Calculated properties

We ran r2SCAN+U on NaMnBrF<sub>2</sub> (P2<sub>1</sub>/m) and found that its magnetization M is 0.00 μ_B/atom.
When Ca<sub>2</sub>Ce<sub>3</sub>NpN<sub>6</sub> (C2/m) is calculated with DFT (r2SCAN), the magnetization M is 0.41 μ_B/atom.
We ran r2SCAN+U on LiMnHP<sub>2</sub>O<sub>7</sub> (P-1) and found that its magnetization M is 0.00 μ_B/atom.
We ran DFT (r2SCAN) on V<sub>6</sub>AlSb (Pm-3) and found that its magnetization M is 0.22 μ_B/atom.
We ran DFT (r2SCAN) on Na<sub>2</sub>MnPuS<sub>4</sub> (P2/m) and found that its magnetization M is 0.00 μ_B/atom.
When Cs2SnVBr6 (Fm-3m) is calculated with r2SCAN+U+rVV10, the magnetization M is 0.00 μ_B/atom.
We ran r2SCAN+U on NiGeTaO<sub>6</sub> (P4<sub>2</sub>nm) and found that its magnetization M is 0.11 μ_B/atom.
We ran r2SCAN+U on LiMnP3O9 (P212121) and found that its magnetization M is 0.00 μ_B/atom.
We ran DFT (r2SCAN) on HfWFe<sub>4</sub> (F-43m) and found that its magnetization M is 1.52 μ_B/atom.
We ran DFT (r2SCAN) on MgIrNbO<sub>6</sub> (P4<sub>2</sub>nm) and found that its magnetization M is 0.00 μ_B/atom.
We ran r2SCAN+U+rVV10 on CuPdF<sub>5</sub> (P1) and found that its magnetization M is 0.00 μ_B/atom.
When K4ReO4 (C2/m) is calculated with DFT (r2SCAN), the magnetization M is 0.00 μ_B/atom.